We ran PBEsol+DMFT on RuCoSi [P4/nmm] (under biaxial strain of +3% in the (001) plane) and found that its largest local d moment surviving at long times in the paramagnet is 0.313 μB, its largest instantaneous d-electron local moment is 1.514 μB and its effective mass enhancement is 1.472.